When Nb2IrPd [P4/mmm] is calculated with SevenNet-0 (machine-learned potential) (remark: without LO-TO splitting), the highest zone-center phonon frequency is 172 cm⁻¹.
When Sc2HfN [Immm] is calculated with PET-OMAD-S (machine-learned potential) (remark: without LO-TO splitting), the highest zone-center phonon frequency is 532 cm⁻¹.
When RuGa2 [Fddd] (at 3 GPa) is calculated with PET-OMat-S (machine-learned potential) (remark: without LO-TO splitting), the highest zone-center phonon frequency is 284 cm⁻¹.
We ran MACE-MPA-0 (machine-learned potential) on pyrite-type GeN2 (remark: without LO-TO splitting) and found that its highest zone-center phonon frequency is 572 cm⁻¹.
We ran DFT (r2SCAN) on tetragonal Be2PAt [I-42d] (remark: without LO-TO splitting) and found that its highest zone-center phonon frequency is 672 cm⁻¹.
We ran DFT (r2SCAN) on Hg2Mg4SeTe5 [P3m1] (-0.8% uniaxial strain along [11-20]) (remark: without LO-TO splitting) and found that its highest zone-center phonon frequency is 300 cm⁻¹.
We ran PET-OMat-S (machine-learned potential) on tetragonal Ni2YMg2 [I4/mmm] (remark: without LO-TO splitting) and found that its highest zone-center phonon frequency is 344 cm⁻¹.
We ran DFT (PBEsol) on YZr2N3 [I4/mmm] (remark: without LO-TO splitting) and found that its highest zone-center phonon frequency is 511 cm⁻¹.
We ran DFT (r2SCAN) on rhombohedral PtCoF6 [R-3] (+1.6% biaxial strain parallel to (10-10)) (remark: without LO-TO splitting) and found that its highest zone-center phonon frequency is 555 cm⁻¹.
We ran DFT (PBEsol) on tetragonal Cu3Ir [I4/mmm] (remark: without LO-TO splitting) and found that its highest zone-center phonon frequency is 246 cm⁻¹.
We ran DFT (PBEsol) on tetragonal Pt2RhSc [P4/mmm] (uniaxial strain ε = +2% along [100]) (remark: without LO-TO splitting) and found that its highest zone-center phonon frequency is 245 cm⁻¹.
When orthorhombic GaRe5 [Cmmm] (+3% biaxial strain parallel to (100)) is calculated with DFT (PBEsol) (remark: without LO-TO splitting), the highest zone-center phonon frequency is 198 cm⁻¹.